First-principles data

According to r²SCAN+rVV10, antimony(III) oxyfluoride [P2₁/c, No. 14] has a magnetic moment of 0.00 Bohr magnetons per atom.
At the r²SCAN+rVV10 level, Cs₃BiTe₃(1 1 1) [P2₁3, No. 198] shows a specific surface energy of 0.26 J/m2.
According to r2SCAN, La₃Ag [P4/mmm, No. 123] has a calculated bandgap of 0.00 eV.
According to r2SCAN, TaMo₂ [Cmcm, No. 63] has a ρ of 12.64 g cm⁻³, an energy relative to competing phases of 7 meV per atom, a cohesive energy (E_coh) of 6.58 eV atom⁻¹ and a DOS at EF of 0.41 per eV per atom.
At the strained cells' levels (r²SCAN, without spin-orbit coupling) level, Sn₃SeS₂ [Pnma, No. 62] (temperature: 900, bands: hse06, carriers: electrons, doping: 19) shows a CBM deformation potential E_def of 2.3 eV.
According to r2SCAN, niobium carbide(101̄2) [P6₃/mmc, No. 194] has a WF of 3.46 eV. Experiment gives NbC (Fm-3m) a work function of 3.8 eV.
At the r2SCAN level, In₂Ga₃O₆N [Imm2, No. 44] shows a ρ of 5.94 g cm⁻³, an energy relative to competing phases of 70 meV per atom and a cohesive energy (E_coh) of 4.61 eV atom⁻¹.
At the r²SCAN+rVV10 level, CaSi₂Se₂ [P3̄m1, No. 164] shows a ρ of 3.45 g cm⁻³ and a cohesive energy (E_coh) of 4.41 eV atom⁻¹.
At the r²SCAN+rVV10 level, TcGa₂Sn [P4̄2₁m, No. 113] shows a bulk modulus B0 of 117 GPa.
According to HSE06, TiGe2O6 [P42/mnm] has a calculated Eg (direct) of 3.27 eV and a calculated fundamental gap including spin–orbit effects of 3.27 eV.
At the r2SCAN level, aluminum diboride [Cmcm, No. 63] shows a volume per atom of 9.5 Å³ per atom.
According to r2SCAN, LuBiO₂ [R3̄m, No. 166] has a shear modulus G of 46 GPa and a tensile modulus of 122 GPa.